DFT results

Within r2SCAN+U fit to orders, mean field, Rb2VF6 (space group I4/mmm) is found to have a T$_C$^MFA (total-energy mapping) of 0.0 K.
monoclinic Cr$_5$KSe$_8$ (space group C2/m, monoclinic) was studied in r2SCAN fit to orders, mean field, where its T$_C$^MFA (total-energy mapping) equals 267 K.
rhombohedral Fe$_2$GaMoO$_6$ (space group R3, rhombohedral) (transition: Curie) was studied in r2SCAN+U fit to orders, where its T$_C$^MFA (total-energy mapping) equals 813 K, its θ$_{CW}$ (fit to energies of magnetic configurations) equals -689 K, its magnon band width W$_{mag}$ (fit to spin configurations) equals 199 meV and its spin-wave stiffness constant from a fit to the energies of magnetic configurations equals 278 meV Å².
monoclinic Ca$_2$Mn$_3$O$_8$ (space group C2/m, monoclinic) (transition: Curie) was studied in r2SCAN+U fit to orders, mean field, where its T$_C$^MFA (total-energy mapping) equals 32 K.
monoclinic F$_6$KMn (space group C2/m, monoclinic) was studied in r2SCAN+U fit to orders, mean field, where its T$_C$^MFA (total-energy mapping) equals 43 K.
Within r2SCAN+U fit to orders, mean field, La2CoMnO6 (space group P21/c) is found to have a T$_C$^MFA (total-energy mapping) of 380 K.
Within r2SCAN+U+rVV10 fit to orders, mean field, Hg3CrO2F6 (space group R-3m) is found to have a T$_C$^MFA (total-energy mapping) of 27 K.
Within r2SCAN+rVV10 fit to orders, mean field, rhombohedral CrInSe$_3$ (space group R3m, rhombohedral) is found to have a T$_C$^MFA (total-energy mapping) of 419 K.
rhombohedral CrO$_6$OsSr$_2$ (space group R-3, rhombohedral) (transition: Curie) was studied in r2SCAN+rVV10 fit to orders, mean field, where its T$_C$^MFA (total-energy mapping) equals 1020 K.
Within r2SCAN+rVV10 fit to orders, mean field, Mn(CN)2 (space group P-43m) (transition: Curie) is found to have a T$_C$^MFA (total-energy mapping) of 422 K.
Within r2SCAN+U fit to orders, MgCoMnF6 (space group Cmmm) (transition: Curie) is found to have a T$_C$^MFA (total-energy mapping) of 62 K, a θ$_{CW}$ (fit to energies of magnetic configurations) of -30 K, a magnon band width W$_{mag}$ (fit to spin configurations) of 15 meV and a spin-wave stiffness constant from a fit to the energies of magnetic configurations of 19 meV Å².
Within r2SCAN+U fit to orders, mean field, monoclinic CrLa$_2$NiO$_6$ (space group P2$_1$/c, monoclinic) is found to have a T$_C$^MFA (total-energy mapping) of 119 K.
spinel manganous ferrite (transition: Curie) was studied in r2SCAN+U fit to orders, mean field, where its T$_C$^MFA (total-energy mapping) equals 716 K.
Within r2SCAN+U fit to orders, mean field, MnF3 (space group C2/c) is found to have a T$_C$^MFA (total-energy mapping) of 213 K.
Within r2SCAN+U fit to orders, mean field, rhombohedral bismuth nickel manganese oxide (space group R3, rhombohedral) is found to have a T$_C$^MFA (total-energy mapping) of 220 K.
Within r2SCAN+rVV10 fit to orders, mean field, monoclinic chromic iodide is found to have a T$_C$^MFA (total-energy mapping) of 104 K.